{"compound": "B2 VRu", "space_group": "Pm3̄m", "system": "In atom occupying a vanadium lattice site, 25% In substitution", "method": "WC", "near-Fermi-level density of states (DOS, window half-width ≈ 0.4 eV) [states/eV per atom]": 1.149, "spin polarisation in the vicinity of the Fermi level [%]": 20.97, "net spin magnetic moment per cell [μB]": 0.943, "highest spin moment of any atom [μB]": 0.343}
{"compound": "Ca2Ir2O7", "space_group": "I41/amd", "system": "S substituting for O (next to 2 Ir), 1 in 28", "method": "PBEsol", "near-Fermi-level density of states (DOS, window half-width ≈ 0.4 eV) [states/eV per atom]": 0.651}
{"compound": "TaMo₃Se₆Te₂", "space_group": "P3m1", "method": "PBEsol", "near-Fermi-level density of states (DOS, window half-width ≈ 0.4 eV) [states/eV per atom]": 0.275, "highest spin moment of any atom [μB]": 0.000}
{"compound": "HfTiSe4", "space_group": "P2/m", "system": "V substituting for Ti, 1 in 4", "method": "rVV10", "near-Fermi-level density of states (DOS, window half-width ≈ 0.4 eV) [states/eV per atom]": 0.334, "spin polarisation in the vicinity of the Fermi level [%]": 42.05, "net spin magnetic moment per cell [μB]": 1.374, "highest spin moment of any atom [μB]": 1.368}
{"compound": "anti-ThCr2Si2-type La₂BiO₂", "system": "Ti atom occupying a La lattice site, 1/10 substitution", "method": "r²SCAN-L", "near-Fermi-level density of states (DOS, window half-width ≈ 0.4 eV) [states/eV per atom]": 0.266}
{"compound": "Ti2Au2Al3Ga", "space_group": "Fmmm", "method": "r2SCAN", "near-Fermi-level density of states (DOS, window half-width ≈ 0.4 eV) [states/eV per atom]": 0.454, "mixing enthalpy with respect to P4/mmm TiAuAl₂ and P4/mmm TiAuGa₂ [meV atom⁻¹]": 0.678}
{"compound": "CaRhN", "space_group": "P4/mmm", "system": "C substituting for N, 1 in 8", "method": "HSE06", "near-Fermi-level density of states (DOS, window half-width ≈ 0.4 eV) [states/eV per atom]": 0.320}
{"compound": "intermetallic BaPd₅", "space_group": "P6/mmm", "method": "v2-sregTM", "near-Fermi-level density of states (DOS, window half-width ≈ 0.4 eV) [states/eV per atom]": 0.867}
{"compound": "ordered LaP₀.₂₅Sb₀.₇₅", "space_group": "Cmmm", "method": "PBEsol", "near-Fermi-level density of states (DOS, window half-width ≈ 0.4 eV) [states/eV per atom]": 0.230}
{"compound": "MgTiZn", "space_group": "P4/nmm", "system": "Ca substituting for Mg, 1 in 8", "method": "HSE12s", "near-Fermi-level density of states (DOS, window half-width ≈ 0.4 eV) [states/eV per atom]": 0.537}
{"compound": "Pt2CuAl", "space_group": "P4/mmm", "system": "Rh substituting for Cu, 1 in 8", "method": "PBEsol", "near-Fermi-level density of states (DOS, window half-width ≈ 0.4 eV) [states/eV per atom]": 0.353}
{"compound": "BaBi4O6Br2", "space_group": "I4/mmm", "method": "rVV10", "remark": "doubtful", "near-Fermi-level density of states (DOS, window half-width ≈ 0.4 eV) [states/eV per atom]": 0.215}
{"compound": "intermetallic CaNi₄Ga₈", "space_group": "C2/m", "system": "Zn atom occupying a Ni lattice site, 1/8 substitution", "method": "PBEsol", "near-Fermi-level density of states (DOS, window half-width ≈ 0.4 eV) [states/eV per atom]": 0.343}
{"compound": "dihafnium nitride", "space_group": "Pnnm", "system": "neutral interstitial H atom, periodic cell with 24 atoms", "method": "r2SCAN", "near-Fermi-level density of states (DOS, window half-width ≈ 0.4 eV) [states/eV per atom]": 0.374}
{"compound": "intermetallic SrAl", "space_group": "Cmcm", "system": "Sn atom occupying an Al lattice site (4-fold site), 1/16 substitution", "method": "r2SCAN", "near-Fermi-level density of states (DOS, window half-width ≈ 0.4 eV) [states/eV per atom]": 0.701}
{"compound": "alpha-Ta2C", "space_group": "P-3m1", "system": "Si substituting for C, 1 in 9", "method": "r2SCAN", "near-Fermi-level density of states (DOS, window half-width ≈ 0.4 eV) [states/eV per atom]": 0.286}
{"compound": "GaAl3N2As2", "space_group": "P3m1", "system": "neutral N vacancy (next to 4 Al), 32-atom cell", "method": "PBEsol", "near-Fermi-level density of states (DOS, window half-width ≈ 0.4 eV) [states/eV per atom]": 0.196}
{"compound": "Y5Ni2As", "space_group": "Fmmm", "system": "neutral Ni vacancy, 32-atom cell", "method": "r2SCAN", "near-Fermi-level density of states (DOS, window half-width ≈ 0.4 eV) [states/eV per atom]": 0.833}
{"compound": "In₄N₃As", "space_group": "Cm", "system": "Ge atom occupying an In lattice site (next to 4 N), 1/16 substitution", "method": "SG4", "near-Fermi-level density of states (DOS, window half-width ≈ 0.4 eV) [states/eV per atom]": 0.115}
{"compound": "ZrNi₂Si₂ (zirconium nickel silicide)", "space_group": "I4/mmm", "system": "Co atom occupying a Ni lattice site, 1/10 substitution", "method": "r²SCAN+rVV10", "near-Fermi-level density of states (DOS, window half-width ≈ 0.4 eV) [states/eV per atom]": 0.524, "spin polarisation in the vicinity of the Fermi level [%]": -6.72, "net spin magnetic moment per cell [μB]": 2.025, "highest spin moment of any atom [μB]": 1.119}
{"compound": "intermetallic PtAg₃", "space_group": "Pm3̄m", "system": "Au atom occupying a Pt lattice site, 1/8 substitution", "method": "AM05", "near-Fermi-level density of states (DOS, window half-width ≈ 0.4 eV) [states/eV per atom]": 0.301}
{"compound": "intermetallic Sr₂Pd₄CuGa₃", "space_group": "P4̄m2", "system": "Zn atom occupying a Pd lattice site (site 1 of 3), 25% Zn substitution", "method": "r2SCAN", "near-Fermi-level density of states (DOS, window half-width ≈ 0.4 eV) [states/eV per atom]": 0.432}
{"compound": "dipalladium silicide", "space_group": "P31m", "system": "Mg atom occupying a Pd lattice site (4-fold site), 1/18 substitution", "method": "r²SCAN+SOC", "near-Fermi-level density of states (DOS, window half-width ≈ 0.4 eV) [states/eV per atom]": 0.166}
{"compound": "intermetallic HfIrRhSn", "space_group": "I4̄m2", "system": "neutral Ir monovacancy, periodic cell with 32 atoms", "method": "HSE06", "remark": "doubtful: the average over energy may be far from the value at the Fermi level itself, and can even change the other way", "near-Fermi-level density of states (DOS, window half-width ≈ 0.4 eV) [states/eV per atom]": 0.188}
{"compound": "Ti5MoC4Si2", "space_group": "P3m1", "system": "neutral Ti-on-Mo antisite, 48-atom cell", "method": "HSE03", "near-Fermi-level density of states (DOS, window half-width ≈ 0.4 eV) [states/eV per atom]": 0.270}
{"compound": "ordered Ta₁.₅Nb₁.₅Co₂Cu", "space_group": "I4/mmm", "method": "HSE12s", "near-Fermi-level density of states (DOS, window half-width ≈ 0.4 eV) [states/eV per atom]": 0.776}
{"compound": "Sc₅Ga₂Te (scandium gallium telluride)", "space_group": "Fmmm", "system": "neutral Te monovacancy, periodic cell with 32 atoms", "method": "HISS", "near-Fermi-level density of states (DOS, window half-width ≈ 0.4 eV) [states/eV per atom]": 0.677}
{"compound": "ScZr₃O (scandium zirconium oxide)", "space_group": "Pm3̄m", "system": "Bi atom occupying a Sc lattice site, 1/8 substitution", "method": "PBEsol", "near-Fermi-level density of states (DOS, window half-width ≈ 0.4 eV) [states/eV per atom]": 0.987}
{"compound": "Lu₅Sn₃O (lutetium tin oxide)", "space_group": "Fmmm", "system": "P atom occupying an O lattice site, 1/4 substitution", "method": "HSE06", "near-Fermi-level density of states (DOS, window half-width ≈ 0.4 eV) [states/eV per atom]": 0.463}
{"compound": "ordered Ga₀.₇Al₀.₃", "space_group": "P1̄", "method": "vdW-DF2", "remark": "doubtful", "near-Fermi-level density of states (DOS, window half-width ≈ 0.4 eV) [states/eV per atom]": 0.347}
{"compound": "Sr4Fe3IrSi4", "space_group": "P-4m2", "method": "MN15-L", "near-Fermi-level density of states (DOS, window half-width ≈ 0.4 eV) [states/eV per atom]": 0.752}
{"compound": "Nb3In", "space_group": "Pm-3n", "system": "Ir substituting for In, 1 in 8", "method": "LDA", "near-Fermi-level density of states (DOS, window half-width ≈ 0.4 eV) [states/eV per atom]": 1.199}